First-principles data

compound & space group & case & theory & E_surf [J m-2] \\
\hline
ScTi3C3N & R3m, no. 160 & (01-18) surface plane & r²SCAN & 1.60 \\